{"formula": "Au4InSb3O8", "sg": "R-3m", "xc": "r2SCAN", "remark": "doubtful: the cell and its end members may not have kept one structure", "energy of mixing from AuInO2 and AuSbO2 in the R-3m structure [meV/atom]": -12.32}